HSE06 gives monoclinic FeSc₄Te(001) [C2/c] (d_slab = 10.1 Å) a WF of 3.3 eV.
HISS predicts that a (101̄0)-oriented film of Pt₂SnY (about 12 Å thick, with gold in place of the outermost platinum) has a WF of 3.6 eV.
PBEsol predicts that the (10-10) surface of Sc2AuAl3 [P63/mmc] (13.9 Å film) has a WF of 3.7 eV.
PBEsol predicts that monoclinic S₃Ta₂(110) [P2₁/m] (d_slab = 5.7 Å) has a WF of 4.5 eV.
PBEsol predicts that cubic LiMgPdSn(110) [F4̄3m] (d_slab = 6.8 Å) has a WF of 4.0 eV.
r2SCAN predicts that hexagonal Ca₂Ir₃V(101̄0) [P6₃/mmc] (d_slab = 14.2 Å) has a WF of 3.1 eV.
HSE06 gives tetragonal AsLa₂Te(110) [P4/mmm] (d_slab = 9.4 Å) (remark: doubtful) a WF of 2.9 eV.
r2SCAN+rVV10 gives the (11-20) surface of CoPdGe2Si2 [R3m] (7.9 Å film) a WF of 4.9 eV.
HSE06 predicts that cubic Ir₃Rh(111) [Pm3̄m] (d_slab = 4.4 Å) has a WF of 5.5 eV.
BLYP predicts that the (100) surface of TaPt2Ni [Pmmn] (4.4 Å film) has a WF of 4.6 eV.
Experimentally, Ru (P63/mmc) has a work function of 4.6 eV (polycrystal). SG4 gives rhombohedral Ru(112̄0) [R3̄m] (d_slab = 4.0 Å) a WF of 4.3 eV.
rVV10 predicts that an atomically thin sheet of rhombohedral S₆Sn₂V [R3̄] (thickness of 2 layers) has a WF of 6.2 eV.
HSE12s predicts that trigonal AgAl₃Ti₂(112̄0) [P3m1] (d_slab = 5.8 Å) has a WF of 3.8 eV.
HISS predicts that hexagonal CoCu₂Ni(112̄0) [P6̄m2] (d_slab = 7.4 Å) (remark: doubtful) has a WF of 4.2 eV.
r2SCAN gives monoclinic Hf₂N₄NbV(010) [Cm] (d_slab = 4.7 Å) a WF of 3.5 eV.
HSE06 predicts that tetragonal Mo₃N₄Ta₂W(110) [P4mm] (d_slab = 8.5 Å) has a WF of 3.6 eV.